Within SevenNet-0 (machine-learned potential), the (010) surface of GdTaO4 in P2/c (16.4 Å film) is found to have a surface energy of 0.62 J/m2.
Within WC, triclinic MoWP2O8F2 in No. 2 (remark: doubtful: it includes the strain energy of another functional's geometry) is found to have an energy of mixing from WPO4F and MoPO4F in the C2/c structure of -22.12 meV/atom.
A neutral Mo-on-Al antisite in AlMoCN in P3m1 (36-atom cell, from the pure elements) was studied in PBEsol, where its formation energy equals 1.84 eV.
Within r²SCAN+D3(BJ), rhombohedral LaAuSTe in No. 166 is found to have a density of states within about 0.2 eV of the Fermi level of 0.024 states/eV per atom.
Within PET-OMat-S (machine-learned potential), a neutral vacancy on the As sublattice (V_{As}) (site 1 of 5) in trigonal In5AlAs5Sb in No. 156 (36-atom supercell, elemental reference states) is found to have a formation energy of 2.09 eV.
Within HSE06, a neutral vacancy on the Sc sublattice (V_{Sc}) in rhombohedral Sc6ReO12 in No. 148 (38-atom host supercell) is found to have a mean outward shift of the defect site's first shell of neighbours of 0.163 Å and a largest shift of a host atom of 0.287 Å.
Within optPBE-vdW, a Pb-on-Ti substitution (Pb_{Ti}) in Ti2ZnN MAX phase (1 of 16 replaced) is found to have a density of states within about 0.4 eV of the Fermi level of 0.540 states/eV per atom.
Within HSE06+D3(BJ), a P-on-S substitution (P_{S}) (site 1 of 4) in trigonal Hf2ZrNbS8 in No. 164 (1 of 24 replaced) is found to have a density of states within about 0.4 eV of the Fermi level of 0.196 states/eV per atom.
La4Hf3 in I4/mmm was studied in PET-OMAD-S (machine-learned potential), where its volume equals 28.0 Å³/atom.
Within r²SCAN+D3(BJ), a two-dimensional (2D) nanosheet of monoclinic Ge2PtS2Te2 in No. 12 (2 monolayers) is found to have an electron affinity of 5.07 eV.
Within HSE03, a two-dimensional (2D) nanosheet of orthorhombic CuGeO3 (1 ML) (remark: not the ground state) is found to have a largest spin moment on one atom of 0.723 μB.
MgVCo2 in P4/mmm was studied in PET-OMat-S (machine-learned potential), where its shear modulus (Hill average) equals 65.38 GPa, its Young's modulus (Hill average) equals 167.3 GPa, its elastic constant C11 equals 212.4 GPa, its elastic constant C12 equals 85.75 GPa, its elastic constant C13 equals 93.22 GPa and its elastic constant C33 equals 173.4 GPa.
the (001) orthorhombic V2TiO5 surface in No. 63 (film 9.7 angstroms in thickness) was studied in HSE06, where its calculated band gap equals 1.91 eV.
Within LDA, KV2Br2Cl4 in C2 (remark: doubtful: it includes the strain energy of another functional's geometry) is found to have an energy of mixing from KV2Cl6 and KV2Br6 in the P-31m structure of 0.035 meV/atom.
Within r²SCAN, a neutral vacancy on the P sublattice (V_{P}) (4-fold site) in tetragonal Sr2ScPd7P3 in No. 119 (26-atom supercell, elemental reference states) is found to have a formation energy of 3.03 eV.
Within r²SCAN+rVV10, a Sc-on-Mg substitution (Sc_{Mg}) in orthorhombic MgPt3O6 in No. 65 (1 of 4 replaced) is found to have a substitution energy of -1.92 eV.
A neutral vacancy on the Co sublattice (V_{Co}) (4-fold site) in hexagonal MgCo6SbAs3 in No. 187 (33-atom host supercell) was studied in PBEsol, where its density of states within about 0.4 eV of the Fermi level equals 0.724 states/eV per atom, its spin polarisation near the Fermi level equals -3.03 %, its net spin moment of the cell equals 1.419 μB and its largest spin moment on one atom equals 0.260 μB.
Within B1WC, a Li-on-Ga substitution (Li_{Ga}) (site 2 of 3) in rhombohedral Ga7Te10 in No. 155 (1 of 14 replaced) is found to have a calculated widest gap near the Fermi level of 1.858 eV and a calculated gap between filled and empty levels of 1.858 eV.
Within r²SCAN+rVV10, Pd substituting for Co in MgCo2P2 in I4/mmm (1 in 10) is found to have a density of states within about 0.4 eV of the Fermi level of 0.548 states/eV per atom.
A Ge-on-Ga substitution (Ge_{Ga}) (6-fold site) in monoclinic Y3Cu2Ga9 in No. 12 (1 of 18 replaced) was studied in r²SCAN, where its substitution energy equals 0.37 eV.
Within PBEsol, a (100)-cut slab of Zr2Ge (thickness: approx. 10 Å) is found to have a density of states within about 0.2 eV of the Fermi level of 1.122 states/eV per atom.
orthorhombic CoPtO3 in No. 65 was studied in r²SCAN-L, where its density of states within about 0.4 eV of the Fermi level equals 0.305 states/eV per atom, its spin polarisation near the Fermi level equals -63.46 % and its largest spin moment on one atom equals 2.573 μB.
Within PBEsol, a Sb-on-Mg substitution (Sb_{Mg}) in monoclinic MgCd3Zn2O6 in No. 6 (1 of 4 replaced) is found to have a substitution energy of 3.12 eV.
A Zn-on-Cu substitution (Zn_{Cu}) in tetragonal CsK4CuO2Se in No. 123 (1 of 4 replaced) was studied in PBEsol (remark: doubtful: the moment doesn't fit the electron count, so bands are partly filled on this k-mesh), where its net spin moment of the cell equals 0.750 μB and its largest spin moment on one atom equals 0.029 μB.